{"compound": "RhCl(PF₃)(ads) → RhCl(ads) + PF₃(ads) on N-covered Rh(111), initial N coverage 6.0 atoms nm⁻²", "system": "1.01 nm² cell", "method": "rev-vdW-DF2", "remark": "this method puts whole depositions too far uphill; the layer rearranges into a lower form than its reference; the layer has a lower arrangement that the search missed", "reaction energy (each species adsorbed separately) [eV]": -0.10}
{"compound": "reaction Ru(C6H6)(chd)* → Ru(cyclo[CH2CHCHCHCHCH])(C6H6)* + H* on Ru(10-15)", "system": "chd: 1,3-cyclohexadiene", "method": "RPBE//rev-vdW-DF2", "remark": "this method puts whole depositions too far uphill", "reaction energy (each species adsorbed separately) [eV]": -2.05}
{"compound": "(2×1) Si(100) with H on every dimer atom, one each", "system": "etch step (*Si)2(*SiH)GeH + HCl(g) → (*Si)(*SiH)GeHCl + *SiH (HCl breaking the Ge-Si back bond; Ge in place of the reacting Si atom), 1.18 nm² cell", "method": "ωB97M-V//r²SCAN+rVV10", "remark": "not checked against measurements", "reaction energy (from the separated reactants to the product) [eV]": 0.09}
{"compound": "surface reaction Ir(CO)₂_ads → Ir(CO)_ads + CO_ads over Ir(111)", "method": "RPBE//rev-vdW-DF2", "remark": "this method puts whole depositions too far uphill", "reaction energy (each species adsorbed separately) [eV]": 0.04}
{"compound": "reaction Mo(N(CH3)2)4* → Mo(CH3NCH2)(N(CH3)2)3* + H* on Mo(111)", "method": "r²SCAN+rVV10//rev-vdW-DF2", "remark": "this method puts whole depositions too far uphill", "reaction energy (each species adsorbed separately) [eV]": -1.22}
{"compound": "amorphous SiO₂ with 4.1×10¹⁴ OH/cm²", "system": "reaction HexSH → C6H13S* + H* (by S-H scission, opening one of the surface's Si-O bonds; HexSH = hexanethiol), 1.45 nm² cell", "method": "r²SCAN+rVV10", "remark": "not checked against measurements; one patch of a glass that a learned potential made; the slab has a lower form", "reaction energy (from the separated reactants to the adsorbed products) [eV]": -0.25}
{"compound": "clean TiN(100)", "system": "reaction WF6 → WF5* + F* at a full inhibitor layer of aniline (bound by aniline → C6H6N* + ½ H2; 4.5 per nm²), 1.78 nm² cell", "method": "optB88-vdW//r²SCAN+rVV10", "remark": "not checked against measurements; other bonds change too", "reaction energy (from the separated reactants to the adsorbed products) [eV]": -1.60}
{"compound": "surface reaction CH₂CHCH₂_ads → CH₂CCH₂_ads + H_ads on single-crystal Cu(111)", "method": "rev-vdW-DF2", "remark": "not checked against measurements", "reaction energy (each species adsorbed separately) [eV]": 0.94}
{"compound": "surface dissociation step CH₃CCHC(CH₃)O* + * → CH₃CCHCCH₃* + O* on Al/Rh-terminated RhAl(110)", "method": "RPBE//rev-vdW-DF2", "remark": "not checked against measurements", "reaction energy (each species adsorbed separately) [eV]": -0.26}
{"compound": "C6* (chain) → CCCC* + C2* on Al/Ni-terminated NiAl(110)", "system": "chain-C6: a chain of bare carbon atoms", "method": "RPBE//rev-vdW-DF2", "remark": "not checked against measurements", "reaction energy (each species adsorbed separately) [eV]": 0.50}
{"compound": "amorphous Hf2Si2O5N2", "system": "reaction Si-N + H2O → Si-OH + H-N of one molecule with one Si-N bond, at one 1.78 Å bond picked for a low transition state and for a low product, with the attacked Si bonded to 3 O and 1 N, and the leaving N to 3 Si at angles of 116° and 120° to the bond", "method": "r²SCAN on r²SCAN+rVV10 geometries", "remark": "the same calculation in r2SCAN+rVV10 missed its lab check on reaction energies; a learned potential made the glass; the search is unsure in glasses with a metal", "reaction energy (from the free gas and the empty glass, negative if favourable) [eV]": -2.15}
{"compound": "amorphous HfO2 with 6.7 OH per nm²", "system": "reaction O-H* + Ru(tmm)(CO)3 → O-Ru(CO)3(tmm·H)* (Ru(tmm)(CO)3 = tricarbonyl(trimethylenemethane)ruthenium) at a full inhibitor layer of acetic acid (bound by AcOH + OH* → C2H3O2* + H2O; 6.7 per nm²), less one molecule per cell,, 1.19 nm² cell", "method": "r²SCAN+rVV10", "remark": "not checked against measurements; a surface atom is drawn up, over an unknown barrier; one patch of a glass that a learned potential made", "reaction energy (from the separated reactants to the adsorbed products) [eV]": 0.50}
{"compound": "amorphous Al₂O₃ with 7.2×10¹⁴ OH/cm²", "system": "reaction O-H* + WCl5 → O-WCl4* + HCl at a full inhibitor layer of acetylacetone (enol) (bound by Hacac + OH* → C5H7O2* + H2O; 3.6 per nm²), less one molecule per cell,, 1.11 nm² cell", "method": "rev-vdW-DF2//r²SCAN+rVV10", "remark": "not checked against measurements; a product has no bond to the surface, and might desorb; a surface atom is drawn up, over an unknown barrier; one patch of a glass that a learned potential made; the slab has a lower form", "reaction energy (from the separated reactants to the adsorbed products) [eV]": -1.71, "reaction energy (from the separated reactants to the separated products) [eV]": -1.33}
{"compound": "surface reaction Si(CH₃)₃_ads → Si(CH₃)₂_ads + CH₃_ads over W(110)", "method": "RPBE//rev-vdW-DF2", "remark": "not checked against measurements", "reaction energy (each species adsorbed separately) [eV]": -0.45}
{"compound": "amorphous WO₃ with an OH density of 4.1 nm⁻², as a model of native W oxide", "system": "reaction O-H* + Ru(PhEt)(Et-chd) → O-Ru(PhEt)(Et-chd·H)* (Ru(PhEt)(Et-chd) = (1-ethyl-1,4-cyclohexadiene)(ethylbenzene)ruthenium), 1.46 nm² cell", "method": "optB88-vdW//r²SCAN+rVV10", "remark": "not checked against measurements; one patch of a glass that a learned potential made", "reaction energy (from the separated reactants to the adsorbed products) [eV]": -1.78}
{"compound": "surface step CH₃N(C)CH₂CHCH₂* + O* → CH₃N(C)CH₂CCH₂* + OH* on the (111) face of nickel", "method": "rev-vdW-DF2", "remark": "not checked against measurements", "reaction energy (each species adsorbed separately) [eV]": 0.32}
{"compound": "reaction SiCl3N(CH3)2* → N(CH3)2* + SiCl3* on Si/Ti-terminated C54-TiSi2(131) (axes a < b < c)", "method": "r²SCAN+rVV10//rev-vdW-DF2", "remark": "not checked against measurements", "reaction energy (each species adsorbed separately) [eV]": -1.28}